Calculated properties

## InBi in P4/nmm, (100) surface, 4.9 Å film
DFT-PBEsol results
remark: doubtful
density of states within about 0.2 eV of the Fermi level: 0.238 states/eV per atom

## ZrPtGe2 in Pmn21, No. 31, (100) surface plane, 6.2 Å slab
PW91 results
density of states within about 0.2 eV of the Fermi level: 0.495 states/eV per atom

## SrGa2H2 in P-3m1, No. 164
MS2 results
density of states within about 0.2 eV of the Fermi level: 0.049 states/eV per atom

## YTi2Ga4 in I4/mmm, (101) surface, 4.2 Å film
DFT (r2SCAN) results
density of states within about 0.2 eV of the Fermi level: 1.438 states/eV per atom

## CdNiO2 in P3m1, No. 156, (11-20) surface plane, 8.1 Å slab
DFT-PBE results
density of states within about 0.2 eV of the Fermi level: 0.468 states/eV per atom
spin polarisation near the Fermi level: -88.31 %
largest spin moment on one atom: 1.576 μB

## Ti2CrN3 in I4/mmm, No. 139, (110) surface plane, 4.2 Å slab
DFT-PBE results
density of states within about 0.2 eV of the Fermi level: 0.387 states/eV per atom
spin polarisation near the Fermi level: -17.29 %
largest spin moment on one atom: 2.221 μB

## α-Bi
DFT-PBE results
remark: doubtful
density of states within about 0.2 eV of the Fermi level: 0.075 states/eV per atom

## Zr2Ni in I4/mcm, No. 140, (101) surface plane, 8.0 Å slab
DFT-PBE results
density of states within about 0.2 eV of the Fermi level: 1.217 states/eV per atom

## Ta2Co in I4/mcm, No. 140
DFT-PBE results
density of states within about 0.2 eV of the Fermi level: 0.868 states/eV per atom

## ordered W0.8Mo0.2 in R-3m, No. 166, (0001) surface plane, 4.5 Å slab
AM05 results
density of states within about 0.2 eV of the Fermi level: 0.701 states/eV per atom

## RuCuAl2 in P4/mmm, No. 123, (110) surface plane, 8.6 Å slab
DFT (LDA) results
density of states within about 0.2 eV of the Fermi level: 0.396 states/eV per atom

## L12 Fe3Ni, (111) surface plane, 8.1 Å slab
DFT-PBE results
density of states within about 0.2 eV of the Fermi level: 1.165 states/eV per atom
spin polarisation near the Fermi level: -45.44 %
largest spin moment on one atom: 2.689 μB

## CsCl-type CoTi, (110) surface plane, 8.4 Å slab
DFT-PBE results
remark: doubtful
density of states within about 0.2 eV of the Fermi level: 0.805 states/eV per atom
largest spin moment on one atom: 0.696 μB

## Ge3C in P3m1, No. 156
DFT (r2SCAN) results
density of states within about 0.2 eV of the Fermi level: 0.153 states/eV per atom
mean Fermi velocity: 4.675 10⁵ m/s

## CaBAs in C2/m, No. 12
DFT-PBEsol results
density of states within about 0.2 eV of the Fermi level: 0.719 states/eV per atom

## GaSb, (100)-cut slab, ~11 Å thick, outermost Sb replaced by P
rev-vdW-DF2 results
density of states within about 0.2 eV of the Fermi level: 0.483 states/eV per atom

## AuCuSn2 in P-3m1, No. 164, (10-10) surface plane, 14.7 Å slab
RPBE results
remark: doubtful
density of states within about 0.2 eV of the Fermi level: 0.433 states/eV per atom

## ordered In0.5Ga0.5Bi, (001)-cut slab, ~15 Å thick, outermost Bi replaced by Sb
DFT (r2SCAN) results
remark: doubtful
density of states within about 0.2 eV of the Fermi level: 0.338 states/eV per atom

## LiAgH3 in R3c, (11-20) surface, 7.5 Å film
DFT-PBE results
density of states within about 0.2 eV of the Fermi level: 0.084 states/eV per atom

## ordered Ta0.5Nb0.5 in Pm-3m, No. 221, (110) surface plane, 13.9 Å slab
DFT-PBEsol results
density of states within about 0.2 eV of the Fermi level: 1.310 states/eV per atom

## GeGaSbTe4 in R3m, sheet, 2 layers
optB88-vdW results
density of states within about 0.2 eV of the Fermi level: 0.252 states/eV per atom

## HfTiCSi in Pmn21, No. 31, (100) surface plane, 4.6 Å slab
DFT (r2SCAN) results
density of states within about 0.2 eV of the Fermi level: 0.572 states/eV per atom

## ordered Hf0.5Zr0.5Si in Pmc21, No. 26
DFT-PBE results
density of states within about 0.2 eV of the Fermi level: 0.230 states/eV per atom

## CoNiGeSi in Pmc21, (010) surface, 5.8 Å film
DFT-PBEsol results
density of states within about 0.2 eV of the Fermi level: 0.500 states/eV per atom